Task: estimate the HSE06 result for O(i)-C(Si) in α-quartz silicon dioxide in P3221 (charge +1, spin 1/2, about C1 symmetry, nucleus: O with 1 O at 1.33 Å and 1 Si at 1.71 Å, 1.33 Å from the atom with the most spin).
Answer: p-orbital spin population in the atom's PAW sphere 0.205 electrons

Q: What does HSE06 give for the As(Si) defect in β-silicon nitride in P63/m (charge 0, spin 1/2, about Cs symmetry, nucleus: N with 2 Si at 1.68 to 1.71 Å and 1 As at 1.93 Å, 1.93 Å from the atom with the most spin, mean of 2 alike) (remark: this charge is never the stable one)?
A: The p-orbital spin population in the atom's PAW sphere is 0.141 electrons.

Task: estimate the HSE06 result for N(O)-Al(Hf) in m-hafnium dioxide (charge +3, spin 1/2, on the O site with 3 Hf at a mean 2.08 Å, about C1 symmetry, nucleus: O with 1 N at 1.35 Å and 2 Hf at 2.16 to 2.29 Å, 1.35 Å from the atom with the most spin).
Answer: p-orbital spin population in the atom's PAW sphere 0.077 electrons